DFT results

hexagonal SiC (4H, P6₃mc) containing 7.6×10²⁰ Ti atoms/cm³ in place of 1.56% of the Si atoms, charge-neutral periodic doping, quasicubic site bonded to 4 carbon atoms, cell fixed to the undoped r2SCAN lattice, dopant site symmetry 3m, no spin-orbit interaction | r²SCAN (remark: not checked against measurements; another form is close in energy, and other methods may prefer it) | band center of the second-lowest Ti d-derived conduction-band level relative to E_VBM 3.72 eV | bottom of the second-lowest titanium d level in the conduction band above the valence band edge 3.53 eV | maximum energy of the second-lowest Ti d level within the conduction band above the VBM 4.00 eV | occupancy of the next-lowest Ti d level in the conduction band 0.0 % | share on Ti of the second-lowest Ti d level in the conduction band 35 %